Calculated properties

compound & symmetry & case & functional & remark & result \\
\hline
tetragonal manganese mononitride & - & uniaxial [110] strain of +3% & GGA-PBEsol & - & magnetization M 0.00 μ_B/atom \\
silver mercury indium selenide AgHg$_{2}$InSe$_{4}$ & I$\bar{4}$2m, tetragonal & - & r²SCAN & - & ΔH$_{f}$ -0.39 eV/atom \\
Tl2ICl & Amm2 & - & rVV10 & - & bulk modulus B$_{0}$ 18 GPa \\
cesium lithium tin sulfide CsLiSnS$_{2}$ & C2/m, monoclinic & - & N12 & doubtful: it includes the strain energy of another functional's geometry & ΔH$_{f}$ -0.88 eV/atom \\
silver thallium telluride AgTlTe & Pnma, orthorhombic & - & GGA-PBEsol & - & Debye temperature (elastic) 128.6 K \\
CaMgSbI & R$\bar{3}$m, rhombohedral & - & DFT-LDA & - & volume per atom 31.3 Å3/atom \\
Gd3RbK2S6 & C2/m & - & HSE & - & directionally averaged hole effective mass (harmonic mean) 0.524 m_0; arithmetic mean of the Voigt and Reuss shear moduli 27.72 GPa; Young's modulus (Voigt–Reuss–Hill average) 68.68 GPa; maximum spin magnetic moment on a single atom 7.018 μB; ν (Hill average) 0.239; longitudinal wave velocity of the polycrystalline aggregate 4.379 km/s \\
LuScV2O8 & I-4 & - & r2SCAN+D3(BJ)-ATM & - & directionally averaged hole effective mass (harmonic mean) 1.966 m_0; maximum zone-centre phonon frequency ω$_{max}$ of the modelled cell 843.6 cm-1; mixing enthalpy with respect to I41/a LuVO$_{4}$ and I41/a ScVO$_{4}$ 6.058 meV atom⁻¹ \\